## PtHfO4 (space group Pmn21)
r²SCAN, quasi-harmonic to first order results
average linear CTE at 300 K (r2SCAN): 3.6 10⁻⁶/K
mean α_L (r²SCAN, 300–1000 K): 4.9 10⁻⁶/K
Grüneisen γ (300 K, r²SCAN): 0.90
isochoric temperature derivative of pressure at 300 K from r2SCAN: 2.35 MPa/K

## CoTmC2 (space group Amm2, no. 38)
r²SCAN, quasi-harmonic to first order results
average linear CTE at 300 K (r2SCAN): 7.2 10⁻⁶/K
mean α_L (r²SCAN, 300–1000 K): 8.5 10⁻⁶/K
Grüneisen γ (300 K, r²SCAN): 1.39
isochoric temperature derivative of pressure at 300 K from r2SCAN: 3.75 MPa/K

## CaZr(BO3)2 (space group R-3)
r²SCAN, quasi-harmonic to first order results
average linear CTE at 300 K (r2SCAN): 5.8 10⁻⁶/K
mean α_L (r²SCAN, 300–1000 K): 7.1 10⁻⁶/K
Grüneisen γ (300 K, r²SCAN): 0.84
isochoric temperature derivative of pressure at 300 K from r2SCAN: 1.97 MPa/K

## calcite-type scandium orthoborate
r²SCAN, quasi-harmonic to first order results
average linear CTE at 300 K (r2SCAN): 5.1 10⁻⁶/K
mean α_L (r²SCAN, 300–1000 K): 6.5 10⁻⁶/K
Grüneisen γ (300 K, r²SCAN): 0.98
isochoric temperature derivative of pressure at 300 K from r2SCAN: 2.53 MPa/K
r2SCAN lattice thermal expansion coefficient (1/a)(da/dT) at 300 K: 1.6 10⁻⁶/K
axial thermal expansivity along b at T = 300 K from r²SCAN: 1.6 10⁻⁶/K
measured: linear thermal expansion coefficient = 9.72 10⁻⁶/K (calcite type, along c, 298 K), linear thermal expansion coefficient = 1.24 10⁻⁶/K (calcite type, in the basal plane, 298 K)

## Sc4Y2Si6O21 (space group C2/m, no. 12)
r²SCAN, quasi-harmonic to first order results
average linear CTE at 300 K (r2SCAN): 2.4 10⁻⁶/K
mean α_L (r²SCAN, 300–1000 K): 3.7 10⁻⁶/K
Grüneisen γ (300 K, r²SCAN): 0.49
isochoric temperature derivative of pressure at 300 K from r2SCAN: 1.13 MPa/K
r2SCAN lattice thermal expansion coefficient (1/a)(da/dT) at 300 K: 3.1 10⁻⁶/K
axial thermal expansivity along b at T = 300 K from r²SCAN: 3.6 10⁻⁶/K

## GaBeBO4 (space group I-4, no. 82)
r²SCAN, quasi-harmonic to first order results
average linear CTE at 300 K (r2SCAN): 3.3 10⁻⁶/K
mean α_L (r²SCAN, 300–1000 K): 5.6 10⁻⁶/K
Grüneisen γ (300 K, r²SCAN): 0.65
isochoric temperature derivative of pressure at 300 K from r2SCAN: 1.73 MPa/K

## tetragonal tungsten silicide
r²SCAN, quasi-harmonic to first order results
average linear CTE at 300 K (r2SCAN): 6.4 10⁻⁶/K
mean α_L (r²SCAN, 300–1000 K): 7.2 10⁻⁶/K
Grüneisen γ (300 K, r²SCAN): 1.67
isochoric temperature derivative of pressure at 300 K from r2SCAN: 4.38 MPa/K
measured: linear thermal expansion coefficient = 8.21 10⁻⁶/K (273 to 1273 K)

## W4ZrY7N16 (space group Pm, no. 6)
r²SCAN, quasi-harmonic to first order results
average linear CTE at 300 K (r2SCAN): 5.8 10⁻⁶/K
mean α_L (r²SCAN, 300–1000 K): 6.8 10⁻⁶/K
Grüneisen γ (300 K, r²SCAN): 1.14
isochoric temperature derivative of pressure at 300 K from r2SCAN: 2.39 MPa/K

## Zn2Sn3O8 (space group C2/m)
r²SCAN, quasi-harmonic to first order results
average linear CTE at 300 K (r2SCAN): 5.5 10⁻⁶/K
mean α_L (r²SCAN, 300–1000 K): 6.9 10⁻⁶/K
Grüneisen γ (300 K, r²SCAN): 0.80
isochoric temperature derivative of pressure at 300 K from r2SCAN: 2.05 MPa/K

## Os4Ni2Sc3 (space group I41/amd, no. 141)
r²SCAN, quasi-harmonic to first order results
average linear CTE at 300 K (r2SCAN): 7.2 10⁻⁶/K
mean α_L (r²SCAN, 300–1000 K): 7.6 10⁻⁶/K
Grüneisen γ (300 K, r²SCAN): 1.76
isochoric temperature derivative of pressure at 300 K from r2SCAN: 4.49 MPa/K

## RhAlO3 (space group R3m, no. 160)
r²SCAN, quasi-harmonic to first order results
average linear CTE at 300 K (r2SCAN): 4.7 10⁻⁶/K
mean α_L (r²SCAN, 300–1000 K): 6.5 10⁻⁶/K
Grüneisen γ (300 K, r²SCAN): 1.20
isochoric temperature derivative of pressure at 300 K from r2SCAN: 3.35 MPa/K

## BeB2O4 (space group R-3, no. 148)
r²SCAN, quasi-harmonic to first order results
average linear CTE at 300 K (r2SCAN): 2.8 10⁻⁶/K
mean α_L (r²SCAN, 300–1000 K): 5.5 10⁻⁶/K
Grüneisen γ (300 K, r²SCAN): 0.82
isochoric temperature derivative of pressure at 300 K from r2SCAN: 2.17 MPa/K